| Crystal | Symmetry | Functional | Formation energy [eV atom⁻¹] |
|---|---|---|---|
| Li6NbPS8 | P-42m | r2SCAN | -1.20 |